Simulation summary

r2SCAN meta-GGA gives LiAg26F27 (space group Fm-3m) a formation energy from the elements of -1.22 eV per atom. HSE06 hybrid DFT predicts that MgGeTeO6 (space group P312) has a calculated energy band gap of 4.86 eV. r2SCAN meta-GGA predicts that Ruddlesden–Popper Ba3Sn2O7 has an ionisation energy of a hydrogen-like donor of 24.8 meV, an orbit radius of a donor electron in the hydrogenic model of 16.9 Å and an ε_static (point-charge screening) of 17.1. r2SCAN meta-GGA gives Ga2SnS (111) (space group I-42d) (remark: may be polar) a γ_surf of 0.58 J/m².